r2SCAN gives an O atom (bonded to 1 In, 1 Ga and 1 Zn; 3.98 Å from the defect) at interstitial H (charge +1; as a hydroxyl; nearest metals Zn at 2.4 Å, In at 2.5 Å, Zn at 2.6 Å, Ga at 3.3 Å and Ga at 3.7 Å) in a-InGaZnO₄ (low density, 4.75 g/cc) (remark: such values missed their lab check; a learned potential made the glass) a quadrupole coupling C_Q of ¹⁷O of 3.45 MHz and a field-gradient asymmetry η of 0.84.